We ran TM on NaIn2GaI4 [#10] (ε_[001] = -0.75%, uniaxial) (remark: doubtful: the differences between the cells may be largely numerical noise or rounding) and found that its volume is 36.7 Å³/atom.
When In6TeS5 [Cm] is calculated with HSE06+D3(BJ), the volume is 27.0 Å³/atom.